Simulation summary

Crystal & Space group & Theory & V/N [Å³/atom] \\
\hline
Sc3O & P6322 & r2SCAN & 17.8 \\
KInSb4 & Fdd2 & r2SCAN+rVV10 & 33.8 \\
CaNiCo2O6 & C2/m & r2SCAN & 11.0 \\
zinc-blende MgSe & F-43m & HSE06 & 26.4 \\
Ti3MoN4 & P63/mmc & r2SCAN & 9.6 \\
TmHF2 & Pnma & r2SCAN & 11.3 \\
Mn3NF3 & Pm-3m & r2SCAN+U & 12.3 \\
Mg2CdIn6Ge3P12 & I222 & r2SCAN & 23.9 \\
MgNiP2O7 & P21 & r2SCAN+U & 12.0 \\
BiGaO3 & R3c & HSE06 & 12.2 \\
NiW2S4F2 & P-3m1 & r2SCAN & 16.8 \\
Ba4Al6O13 & I-43m & r2SCAN & 17.6 \\